compound & case & method & remark & segregation energy from the Ru lattice interior, most stable bulk site as reference (negative = stable segregation) [eV] \\
\hline
Sn diffusing along the (10-11)[1-210] STGB of hcp Ru & - & DFT (r2SCAN) & this method missed its lab check & -0.23 \\
Cu diffusion along the coincidence interface of Ru(0001) with Ta-terminated WC-type TaN(0001) & lattices matched 16:13 by surface cells, in-plane rotation 13.9°, TaN lattice strained to fit by 2.2% and 2.2% & RPBE & the same calculation in r2SCAN missed its lab check; an idealized interface; metastable, as the host can rebuild around the defect & -0.65 \\
H diffusion along the coincidence interface of Ru(0001) with β-Si3N4(0001) & lattices matched 25:3 by surface cells, in-plane rotation 30°, Si3N4 lattice strained to fit by 2.6% and 2.6% & RPBE & the same calculation in r2SCAN missed its lab check; an idealized interface & -0.63 \\